First-principles data

Q: What does DFT-LDA give for BaSrSbI in #160?
A: The CBM effective mass is 0.33 m₀.

Q: What does mTASK give for Ca3MgS2O2 in #65?
A: The CBM effective mass is 0.46 m₀.

Task: estimate the mBEEF result for Hf3S5Te in P31m.
Answer: CBM effective mass 0.60 m₀

Task: estimate the WC result for HfS2 in #166.
Answer: CBM effective mass 0.51 m₀

Q: What does HSE12 give for In2Al2PSb3 in #35?
A: The CBM effective mass is 0.18 m₀.

Q: What does DFT-LDA give for LiLuTe2 in #166?
A: The CBM effective mass is 0.37 m₀.

Q: What does r²SCAN give for a 2D form of SnCl2 in #12 (1L nanosheet)?
A: The CBM effective mass is 0.58 m₀.

Q: What does HSE give for Rb2Pt4SeS5 in #8?
A: The CBM effective mass is 0.47 m₀.

Task: estimate the HSEsol result for Sr4SeTe3 in #65 (remark: doubtful).
Answer: CBM effective mass 0.35 m₀

Q: What does r²SCAN give for BaCaPb in P4/nmm?
A: The CBM effective mass is 0.18 m₀.

Task: estimate the r²SCAN result for K4CdBi2 in #166.
Answer: CBM effective mass 0.20 m₀

Q: What does GGA-PBEsol give for Zr2Au2AlGa in #115?
A: The CBM effective mass is 0.34 m₀.